First-principles data

Within SevenNet-l3i5 (machine-learned potential), ordered Mg₀.₃₇₅Hg₀.₁₂₅Zn₀.₅Te (P3m1) is found to have an average volume per atom of 32 Å^3/atom.

Within PET-OMAD-S (machine-learned potential), PtSbSe (P2₁3) is found to have an average volume per atom of 21 Å^3/atom.